With HISS, we obtain for interstitial O near the interface of monoclinic ZrO2(001) on amorphous SiO2 (4.1 Å into the amorphous SiO2 from interface 1, bonded to 2 Si at charge 0, bonded to 2 Si at charge -2) (remark: one site in one model; shallow levels aren't counted; includes a wider rearrangement of the stack; the defect moves or rebonds away from this site; its depth differs with its charge) an equilibrium defect charge state for E_F at the monoclinic ZrO₂ VBM of 0.00 e and a lowest-energy charge state with E_F at the CBM of monoclinic ZrO₂ of -2 e.
Calculations on a phosphorus interstitial in monoclinic hafnia (P2₁/c) (q = +3) with PBEsol (partly with r2SCAN force constants) + T-matrix (remark: not checked against measurements; the defect's scattering is probably a little low; a charged defect's resonance can depend on the cell's size; the host's anharmonic force constants fit less well than usual) yield a minimum resonant phonon-scattering frequency, sharp or broad, from the phase shifts δ(ω) of 4.5 THz.
Calculations on the reaction MoH2Cp2* → MoHCp2* + H* on Si-terminated tetragonal MoSi2(112) precovered with 3.6 N(CH3)2 per nm² (surface cell area 1.65 nm²) with harmonic transition-state theory on optB88-vdW//rev-vdW-DF2 (remark: the same calculation in rev-vdW-DF2 missed its lab check on clean surfaces' barriers; any barrier to entering the layer is left out; may be too fast, as any rise to the separated fragments isn't counted) yield a log10 of the reactive sticking coefficient at 300 °C, neglecting site blocking by the layer of -6.8.
Calculations on a normal Ga-O bond near the interface of a-SiO₂ on beta-Ga₂O₃(2̄01) (0.0 Å into the β-Ga2O3 from interface 1, total charge 0, reaction: Ga-O + NH3 → Ga-NH2 + H-O) with RPBE + transition-state theory with a kT/h prefactor (remark: one path at one site in one model; not checked against measurements) yield a decadic logarithm of the forward rate constant in 1/s, corrected for zero-point energy, at 125 °C of 4.9, a decadic logarithm of the forward rate constant in 1/s, corrected for zero-point energy, at 400 °C of 8.4, a log10 of the backward rate constant in s⁻¹, including ZPE correction, at 125 °C of 4.8 and a log10 of the backward rate constant in s⁻¹, including ZPE correction, at 400 °C of 8.4.
Calculations on Sb-substituted InP (F-43m, P-site dopant fraction 6.25%, dopant concentration 1.2×10²¹ cm⁻³) (periodically repeated neutral impurities, r2SCAN+rVV10 lattice of the pure host) with r²SCAN (remark: not checked against measurements) yield a mean lattice strain Δa/a on cell relaxation of 0.658 %, a solute lattice expansion coefficient (linear strain per solute number density) of 5.37 Å^3 and a calculated ΔE_g from dopant-induced strain only of -0.115 eV.
With HSE06 ΔSCF on r2SCAN+rVV10 geometries, we obtain for an O atom (in C6H15O6Si; bonded to H and O; accepting an H bond from O, donating an H bond to O) of the adsorbed product of the step O-Si(OEt)3* + O3 → O-Si(OEt)2(OCHMe-OOOH)* (earlier: Si(OEt)4 binds at O-H and loses OEt as EtOH) on (101) face of alpha-cristobalite SiO₂ carrying 4.9 hydroxyls per square nanometre as single silanols (surface concentration Γ = 0.61 nm⁻²) (remark: its lab check passed, but had no case like this; the product may have lower forms; less sure, as electrons probably drifted into a level that the hole pulls down) an O 1s binding energy (referenced to the vacuum level of the adsorbate-free surface, calibrated to one measured line) of 540.27 eV and a binding energy offset of the oxygen 1s photoemission peak from the substrate's own peak of 2.31 eV.
With rev-vdW-DF2, we obtain for the release of adsorbed cyclopentadienyl and SiH₃ from cyclo[CH(SiH₃)CHCHCHCH]* on Si-terminated ZrSi₂(021) (axis setting c < a < b) (remark: not checked against measurements) an energy of reaction with all species adsorbed separately of -0.75 eV.
Calculations on Al(CH₃)₂Cl₂* → Al(CH₃)Cl₂* + CH₃* on Al-terminated NiAl(100) with rev-vdW-DF2 (remark: the barrier may be too low, as DFT didn't follow the whole path) yield a d_TS(Al-C), breaking bond of 2.27 Å, a TS imaginary mode frequency with a frozen slab (absolute value) of 40 cm⁻¹, a net Bader charge of the adsorbate at the transition state of -1.23 e and a ΔE_ZPE‡ for the forward reaction of 0.00 eV.